## Ga₄P₃N [P3m1]
PBEsol results
remark: doubtful: it includes the strain energy of another functional's geometry
E_mix (ref. GaN and GaP, both P63mc): 181.5 meV per atom

## Ga₂PN [P3m1]
PET-OMAD-S (machine-learned potential) results
remark: doubtful: the cell and its end members may not have kept one structure
E_mix (ref. GaN and GaP, both P63mc): 253.8 meV per atom